CsBiBe₂Cl₈ (R-3, No. 148) by r2SCAN+rVV10 => energy separation ΔE to the next valence band 0.00 eV
MgZn₆Ga₆ (Immm, No. 71) by r2SCAN => mean Bader atomic volume of magnesium 7.6 Å³, mean Bader atomic volume of zinc 14.9 Å³, mean Bader atomic volume of gallium 19.7 Å³
BaPd₃Si₂ (C2/m, No. 12) by r2SCAN => interband part of Im ε(ω) at a photon energy of 3 eV 7.1, interband part of Im ε(ω) at a photon energy of 5 eV 5.5
AuInTe₂ (Pccm, No. 49) by r2SCAN with spin–orbit coupling => r2SCAN+SOC band gap 0.48 eV
Tl3Pu3HfS8 (R-3m) by r2SCAN+rVV10 => electric field gradient (EFG) V_zz at thallium nuclei -7.62 ×10²¹ V/m², EFG asymmetry parameter η at the Tl site 0.19, electric field gradient (EFG) V_zz at hafnium nuclei 1.60 ×10²¹ V/m², EFG asymmetry parameter η at the Hf site 0.00, absolute value of the nuclear quadrupole coupling constant of hafnium 130 MHz, highest Hf NQR frequency 27.9 MHz
Cs2GeH4 (P21/m) by r2SCAN+rVV10 => mean atoms-in-molecules (AIM) charge on Cs 0.79 e, mean atoms-in-molecules (AIM) charge on Ge 0.51 e, mean atoms-in-molecules (AIM) charge on H -0.52 e
TaNbMnFe (F-43m) by r2SCAN => colour parameter L* 82, a* -2, colour coordinate b* 1, CIELAB chroma C* 2
C₁₉H₁₃ClF₂N₂O₂ (P-1, No. 2) by r2SCAN+rVV10 => nearest-neighbour C–Cl distance 1.73 angstrom